compound	space group	functional	formation energy per atom [eV atom⁻¹]
BaAg3F12	R-3c	r2SCAN	-1.7